## Tl3S2(110) (space group P2_1/m)
r²SCAN+rVV10 results
ionisation energy: 4.54 eV

## Ca2NI (space group P63/mmc), (0001) surface
r2SCAN meta-GGA results
ionisation energy: 5.68 eV

## RbAlP(001) (space group C2/m)
r2SCAN meta-GGA results
ionisation energy: 1.07 eV

## MgCdSe2(112) (space group P-4m2)
r²SCAN+rVV10 results
ionisation energy: 6.29 eV

## rock-salt CaTe (space group Fm-3m), (100) surface
r²SCAN+rVV10 results
ionisation energy: 4.87 eV

## EuAgF4(112) (space group I4_1/amd)
r2SCAN meta-GGA results
ionisation energy: 6.44 eV

## pyroxene-type BiGaO3(010)
r2SCAN meta-GGA results
ionisation energy: 4.89 eV

## Ba3SiO5 (space group I4/mcm), (112) surface
r2SCAN meta-GGA results
ionisation energy: 2.48 eV

## Sc2TeSe2(131) (space group C2/m)
r2SCAN meta-GGA results
ionisation energy: 5.40 eV

## CaMg2As2(10-11) (space group P-3m1)
r2SCAN meta-GGA results
ionisation energy: 3.99 eV

## Cs2V4O9(001) (space group I-42d)
r2SCAN meta-GGA results
ionisation energy: 2.26 eV

## LiScSe2 (space group Fd-3m), (100) surface
r²SCAN+rVV10 results
ionisation energy: 5.53 eV

## Ra2GeS4(001) (space group Pnma)
r²SCAN+rVV10 results
ionisation energy: 4.64 eV

## MnWO4 (space group P2/c), (010) surface
r²SCAN+U results
ionisation energy: 6.04 eV

## Ba2Ag2HfSe5(31-1) (space group C2/m)
r²SCAN+rVV10 results
ionisation energy: 4.66 eV

## γ-boron(112)
r2SCAN meta-GGA results
ionisation energy: 5.27 eV

## LiCaN(011) (space group Pnma)
r2SCAN meta-GGA results
ionisation energy: 2.75 eV

## metaarsenic acid (HAsO3) (space group P-1), (10-1) face
r²SCAN+rVV10 results
ionisation energy: 8.01 eV

## NaH (space group Fm-3m), (100) surface
r2SCAN meta-GGA results
ionisation energy: 4.41 eV

## CuMgInTe3(010) (space group Cm)
r²SCAN+rVV10 results
ionisation energy: 5.07 eV

## monoclinic nickel tungstate(010)
r²SCAN+U results
ionisation energy: 6.96 eV

## Mg6Ge2Si(110) (space group Immm)
r2SCAN meta-GGA results
ionisation energy: 3.37 eV

## Ga2BiSb(110) (space group I-42d)
r²SCAN+rVV10 results
ionisation energy: 4.40 eV

## antimony trifluoride (SbF3) (space group Ama2), (100) face
r²SCAN+rVV10 results
ionisation energy: 8.23 eV

## β-cadmium diphosphide(001)
r2SCAN meta-GGA results
ionisation energy: 4.83 eV

## P4O7Se(010) (space group P2_1/c)
r²SCAN+rVV10 results
ionisation energy: 6.92 eV

## MgNiSnO4(110) (space group Imma)
r2SCAN meta-GGA results
ionisation energy: 5.16 eV

## HgZn2Te2Se (space group Cmc21), (110) surface
r²SCAN+rVV10 results
ionisation energy: 5.50 eV

## Ca4ZrN4 (space group P-1), (01-1) surface
r²SCAN+rVV10 results
ionisation energy: 2.51 eV

## Zn4MnS5 (space group P3m1), (11-20) surface
r2SCAN meta-GGA results
ionisation energy: 6.02 eV

## cadmium chloride (CdCl2) (space group R-3m), (0001) face
r²SCAN+rVV10 results
ionisation energy: 8.32 eV

## BaAl4O7(31-1) (space group C2/c)
r2SCAN meta-GGA results
ionisation energy: 6.54 eV